Formula	Space group	Case	Method	Remark	Result
wurtzite AlN	P63mc	Mg on Al's site next to a vacancy of Al, charge -1, spin 3/2, about Cs symmetry, nucleus: Mg with 4 N at 2.00 to 2.03 Å, part of the defect, 2.02 Å from the atom with the most spin	HSE06	-	net spin within the atom's Voronoi cell 0.004 electrons; s-projected spin magnetization within the atom's PAW sphere -0.001 electrons; d contribution to the site's PAW-sphere spin magnetisation 0.002 electrons
interstitial H in non-crystalline In-Sn oxide of metal ratio In:Sn = 5:1	-	realization no. 2 of the 155-atom cell, electron chemical potential at the CBM, atomic reference ½H₂	DD-PBE0	a learned potential made the glass; not checked against measurements; includes a lasting rearrangement of the glass	defect formation energy at the lowest-energy site (q = -1, OH beside two trapped electrons) -0.03 eV
ditungsten carbide	P3̄1m, #162	F trapped at a vacancy of C, energetically preferred site on the C sublattice	r²SCAN+rVV10 on rescaled r²SCAN geometries	not checked against measurements; includes the vacancy's move to another kind of site	log₁₀(N_vac/N_host) for a trapped F fraction of 0.5 at T = 100 °C -1.1; log₁₀(N_vac/N_host) for a trapped F fraction of 0.5 at T = 400 °C -0.7; log₁₀(N_vac/N_host) for a trapped F fraction of 0.5 at T = 800 °C -0.5
hydrogenated amorphous silicon (a-Si:H) containing 10% hydrogen (H₁₂Si₁₀₈ supercell)	-	reaction Si-Si + HCl → Si-Cl + H-Si of one molecule with one Si-Si bond, at one 2.29 Å bond picked as typical, with the attacked Si bonded to 1 H and 3 Si, and the leaving Si to 4 Si at angles of 103°, 113° and 123° to the bond, in the product	r²SCAN+rVV10	a learned potential made the glass; other bonds change too; the attacked bond doesn't fully break	interatomic distance between the attacked and leaving silicon atoms 2.29 angstrom; Si(attacked)–Cl(molecule) distance 2.38 angstrom; separation of the migrating hydrogen from the molecule-derived chlorine 3.03 angstrom; internuclear distance r from the migrating H to the leaving-group Si 1.65 angstrom
molybdenum	Im3̄m, #229	F-H pair (F off-centre on a vacant Mo site and interstitial H), 108-site supercell, F–H distance 2.13 Å, no shared host neighbors, F coordinated by 5 Mo and H by 3 Mo	RPBE on rescaled r²SCAN geometries	not checked against measurements; may include binding to the vacancy beside F; the interaction reaches far, so further shells and periodic images may matter	binding energy (positive for attraction) 0.848 eV
Al vacancy close to the SiO₂/Al₀.₂₅Ga₀.₇₅N interface for the two polar orientations of Al₀.₂₅Ga₀.₇₅N	-	5.8 Å deep in Al₀.₂₅Ga₀.₇₅N, measured from interface 1 (metal-polar (0001) face of Al₀.₂₅Ga₀.₇₅N against SiO₂), 4 N neighbours	HSE06	one site in one model; not converged with the cell's size; an unsure charge correction; this method missed its lab check	E(-2/-3) − EV, with EV of Al₀.₂₅Ga₀.₇₅N 2.29 eV; (-2/-3) charge transition level below the CBM of Al₀.₂₅Ga₀.₇₅N 1.43 eV; -2/-3 trap level above the valence band edge of amorphous SiO₂ 3.18 eV; trap depth below the conduction band of amorphous SiO₂, -2/-3 transition 4.29 eV
In-Ga-Zn oxide (amorphous, 1:2:1 metal atomic ratio)	-	O atom (neighbours Ga at 1.81 Å (which has 4 O), Zn at 2.08 Å (5 O), In at 2.14 Å (5 O); 2.91 Å from the defect) at interstitial H (charge -1; as H on metal; nearest metals Ga at 1.6 Å, Zn at 2.6 Å, Ga at 2.8 Å, Zn at 2.9 Å and In at 3.0 Å)	r2SCAN	not checked against measurements; a learned potential made the glass; usually not the lowest form at this charge; includes a lasting rearrangement of the glass; without the cell's charged background, about 0.2 eV higher per unit of positive charge; with the core hole its sign may differ	initial-state O 1s binding energy relative to the average for oxygen in the defect-free film -0.11 eV; O 1s binding energy shift in the initial-state approximation, relative to the same atom without the defect -0.33 eV
amorphous SiBCN with 8% H (modelled as Si28B24N54C8H10)	-	reaction Si-N + CH3OH → Si-OCH3 + H-N of one molecule with one Si-N bond, at one 1.75 Å bond picked as typical, with the attacked Si bonded to 4 N, and the leaving N to 3 Si at angles of 99° and 125° to the bond, with the molecule beside it, before it reacts	r²SCAN+rVV10	the glass is a bond-switching model	net Bader charge of the silicon atom under attack 3.11 e; leaving N Bader charge -2.32 e; QTAIM charge of the molecule's O atom -1.19 e; net atomic charge of the transferred H from Bader analysis 0.62 e
bismuth in place of an molybdenum atom in amorphous Mo₂C	-	averaged over sites	RPBE on r²SCAN geometries	not checked against measurements; a learned potential made the glass	substitutional defect formation energy (bulk Bi and bulk Mo reservoirs) 2.90 eV
parallel bilayer of CdI2-type PbCl2 sliding from AbC AbC to AbC BcA stacking	-	atomic planes listed from the bottom, A/B/C for anions and a/b/c for cations	optB86b-vdW	not checked against measurements	lattice parameter fixed to that of the isolated monolayer 4.286 angstrom; peak interlayer shear stress (out of AbC BcA stacking) 413 MPa
clean anatase-TiO₂(101) slab	-	N atom (bonded to N, and to Ti of the surface) of intact adsorbed N2O, adsorption density 0.86 nm⁻²	PBEsol ΔSCF on r²SCAN+rVV10 geometries	not checked against measurements; less sure, as electrons probably drifted into a level that the hole pulls down	ΔBE(N 1s) vs. N bonded to N in N₂O(g) -1.21 eV
a shorted capacitor of wurtzite Al0.67Sc0.33N (0001) between Ru(0001) electrodes	-	8 cation planes thick, ordered alloy with zigzag chains of the rarer cation, hcp Ru strained to fit the film, abrupt single-domain model, with 1 N added for each outermost cation at its top interface, polarized toward the top interface	HSE06 band edges on the r²SCAN+rVV10 line-up	this method missed its lab check	conduction-band offset from the electrode Fermi level (P away from the interface) 1.88 eV; electron Schottky barrier height with polarization pointing toward the interface 2.31 eV; hole barrier Φh at the interface with negative bound polarization charge 2.41 eV; hole Schottky barrier height with polarization pointing toward the interface 1.98 eV
Si(100)-2×1 surface saturated with H–Si–Si–OH dimers, all oriented the same way within a row	-	C atom (in a molecule with no bond to the surface; bonded to 2 H and 2 C) of intact adsorbed EtCOOH, adsorption density 0.85 nm⁻²	HSE06 ΔSCF on r²SCAN+rVV10 geometries	the surface is metastable, as it has a lower form; at best metastable, as a reacted form is lower	EB(C 1s) (adsorbate-free surface E_vac = 0, calibrated to one experimental line) 290.28 eV
rhodium	Fm3̄m, #225	randomly placed Ti atoms on Rh sites, concentration of 5.8 per 100 host sites	PBEsol	-	typical Ti–Ti NN distance 3.44 angstrom; typical shortest Ti–Rh distance for each Ti atom 2.61 angstrom; typical Rh–Rh NN distance 2.65 angstrom
amorphous Ga-Zn oxide (Ga:Zn = 2:1)	-	O atom (bonded to 2 Ga and 1 Zn; 3.00 Å from the defect) at an O vacancy with one H 4.1 Å away (charge -1; as H on metal; the missing O was bonded to 2 Ga and 1 Zn; the metals nearest to the vacant site are Zn at 1.3 Å, Ga at 1.4 Å, Ga at 2.5 Å, Ga at 3.3 Å and Ga at 3.7 Å)	r2SCAN	such values missed their lab check; a learned potential made the glass; metals trap two of the electrons; includes a lasting rearrangement of the glass	C_Q (e²qQ/h) of ¹⁷O 4.93 MHz; asymmetry parameter of the nuclear quadrupole interaction 0.77
(1̄11) facet of monoclinic HfO₂ hydroxylated to 2.3 terminal and 2.3 bridging OH sites per nm²	-	band of the Hf-O stretch of OH bonded to two Hf (mixed with the bend of OH bonded to two Hf; one mode per cell) at the reacting site after the step O-H* + O-Hf(OH)3* → (O)2Hf(OH)2* + H2O (earlier: HfCl4 binds at O-H and loses Cl as HCl, then H2O replaces the grafted group's Cl with OH, releasing HCl (three times)), 1.3 nm² surface cell	r²SCAN+rVV10	the product may have lower forms	average interatomic distance in the bonds that stretch 2.046 angstrom; Cartesian spring constant between the bonded atoms along the internuclear axis 13.5 eV/Å²; share of the assigned vibration in the band 55 %